DFT results

ZrGe in Pnma / r2SCAN+rVV10 / G 78 GPa / E 196 GPa
Zr5CdIn3 in No. 193 / r²SCAN / G 55 GPa / E 140 GPa
Heusler Cu2HfAl in No. 225 / r²SCAN / G 59 GPa / E 155 GPa
MgZnSe2 in Pmn21 / r2SCAN+rVV10 / G 22 GPa / E 59 GPa
KGaTe2 in I4/mcm / r²SCAN / G 13.2 GPa / E 32.7 GPa
CuPtO2 in No. 53 / r²SCAN / G 49 GPa / E 134 GPa
Ti3AsN in No. 63 / r²SCAN / G 103 GPa / E 262 GPa
Y6C3Te2 in No. 166 / r²SCAN / G 46 GPa / E 116 GPa